Simulation summary

YAlO3 (Pnma) by a search for surface states (r²SCAN) (remark: may differ on a face or cut of like energy) => computed energy depth to which empty surface states extend into the bandgap 1.68 eV, computed extension of filled surface states into the gap from the valence band edge 0.45 eV, computed energy range of the band gap covered by surface states 2.14 eV
Cd7ZnTe8 (F-43m), interstitial Co by r²SCAN+rVV10 (remark: with one Cd atom pushed out of its site, may include the filling of a band, with the framework broken) => binding energy E_b of one inserted Co atom -2.66 eV
Zr2GeN (P63/mmc), (10-11) surface by r2SCAN => vacuum work function 3.61 eV
La₃SiSn (No. 140) by r²SCAN+rVV10 => mean atomic volume 30.1 A^3/atom
Rb₂S₄SnZn (No. 82) by r2SCAN => mean atomic volume 28.5 A^3/atom
Si₂₄Ta₁₁Zr (No. 5) by r2SCAN => ΔH_f -0.46 eV atom⁻¹
(1 1 6) chalcopyrite Sb₂SiZn surface by r2SCAN => E_surf 0.63 J/m^2
As₃O₈Tl (No. 15) by HSE06 => magnetic moment 0.00 μB/atom
Cu₂MgS₃SeSi (No. 31) by an optimally tuned hybrid (PBE-based) => tuned short-range exact-exchange admixture 26.2 %, WF spread Ω for the orbital used to tune the hybrid 3.91 Å²
Al16C8SeS7 (I-4) by r²SCANh => computed band-gap energy 2.54 eV
La₆MoO₁₂ (No. 148) by r²SCAN+U => ΔH_f -3.47 eV atom⁻¹
(1 3 1) AsGePr₂ surface (No. 63) by r2SCAN => E_surf 0.92 J/m^2